clean (0001) surface of ruthenium, reaction [CHO2]* + Ru(tmm)(CO)3 → [CHO2]Ru(tmm)(CO)2* + CO (Ru(tmm)(CO)3 = tricarbonyl(trimethylenemethane)ruthenium) at a full inhibitor layer of HCOOH (bound by HCOOH → CHO2* + ½ H2; 7.6 per nm²), A = 1.57 nm², P = 10 Pa | transition-state theory on optB88-vdW//r²SCAN+rVV10 (remark: not checked against measurements; an unconfirmed saddle; with estimated vibrations) | log10 of the net rate per site in s⁻¹ at 150 °C, ignoring competing reactions -19.9 | log10 of the net rate per site in s⁻¹ at 250 °C, ignoring competing reactions -16.3 | log10 of the net rate per site in s⁻¹ at 350 °C, ignoring competing reactions -13.9
non-crystalline SiO2, one NH3 molecule, at the saddle point of the hop through one cell's limiting aperture, a ring window of 10 Si and 10 O atoms, centered 2.48 Å from the closest atom of the undeformed glass, nearest contact H–O 2.11 Å | r²SCAN+rVV10 (remark: a learned potential made the glass; a lower path may be missing) | q_Bader(molecule) 0.04 e | greatest distance between bonded atoms of the molecule 1.019 Å | Δr_max of the host atoms 0.35 Å | deformation energy of the glass 0.46 eV
otherwise H-covered 4H-SiC(000-1) with bilayer steps, reaction SiH4(g) → SiH3* + H* (dissociative adsorption; SiH3 goes to the C atom and H to the Si atom) at an atom of a step's edge and a top atom bonded to it (bare Si and bare C), 2.62 nm² cell | transition-state theory on HSE06-D3(BJ)//r²SCAN+rVV10 (remark: r2SCAN+rVV10 missed its lab check on barriers) | log10 of the reaction rate per free site in s⁻¹ from the gas at 1 Torr and 1100 °C 3.6 | log10 of the reaction rate per free site in s⁻¹ from the gas at 1 Torr and 1350 °C 3.5 | log10 of the reaction rate per free site in s⁻¹ from the gas at 1 Torr and 1600 °C 3.5 | base-10 logarithm of the rate constant (s⁻¹) at 1100 °C, with the adsorbed state as the initial state 10.8 | base-10 logarithm of the rate constant (s⁻¹) at 1350 °C, with the adsorbed state as the initial state 10.9
gaseous BH2(NH3), name: amminedihydridoboron | binary-encounter-Bethe (BEB) theory on Hartree-Fock orbitals with an ωB97M-V threshold (remark: not checked against measurements) | total cross section for ionization by electron impact at 8 eV 0.604 Å² | total cross section for ionization by electron impact at 10 eV 1.13 Å² | total cross section for ionization by electron impact at 12 eV 1.55 Å² | total cross section for ionization by electron impact at 15 eV 2.38 Å² | total cross section for ionization by electron impact at 20 eV 3.55 Å² | total cross section for ionization by electron impact at 30 eV 5.35 Å²
Ir in Fm-3m, coherent twin boundary on (111), under 2% compressive biaxial strain in the plane | r²SCAN (remark: rough) | expansion normal to the fault plane 0.01 Å
polar Pca2₁ phase of ZrO2 with 3.12 cat.% Ca and compensating vacancies on 1.56% of O sites, film orientation (001), +3% biaxial strain, Zr31CaO63 simulation cell, one quasi-random structure | GGA-PBEsol (remark: not checked against measurements) | average low-frequency dielectric constant at constant strain 31.0 | through-thickness static dielectric constant at fixed strain 32.7 | ⟨ε_∞⟩ 5.41 | low-frequency dielectric constant along [100], the long axis, at constant strain 24.1 | static relative permittivity ε_r along the b axis at constant strain 36.4 | ε_cc(0) at fixed strain, c being the polar axis 32.7
SiO2 on Si0.75Ge0.25(110) biaxially strained to the Si lattice constant, interstitial H (charge +1; 3.0 Å into the amorphous SiO2 from the interface; nearest its centre are H at 0.0 Å, O at 1.0 Å and O at 1.8 Å) in a stack | PBEsol on HSE06 geometries (remark: atoms' shifts narrowly missed their lab check; one small model of the interface) | defect-induced initial-state ΔE_B(O 1s) for one atom at a distance of 3.3 Å from the defect center 0.89 eV | defect-induced initial-state ΔE_B(Si 2p) for one atom at a distance of 3.3 Å from the defect center 0.58 eV | defect-induced initial-state ΔE_B(O 1s) for one atom at a distance of 3.4 Å from the defect center 1.07 eV | defect-induced initial-state ΔE_B(O 1s) for one atom at a distance of 3.5 Å from the defect center 0.96 eV
CaIr3Si7 in R-3c, r2SCAN-optimized geometry | PBEsol + Boltzmann transport with a constant relaxation time (remark: the same calculation in r2SCAN missed its lab check on Hall coefficients for a constant mean free path) | ordinary R_H at 295 K (H ∥ a, low-field limit, negative if electron-like) 4.05 ×10⁻¹⁰ m³/C | weak-field ordinary Hall constant at 295 K for a c-axis field (positive if hole-like) 8.12 ×10⁻¹⁰ m³/C | 295 K ordinary Hall coeff. (low field, avg. over directions, − for electrons, + for holes) 5.41 ×10⁻¹⁰ m³/C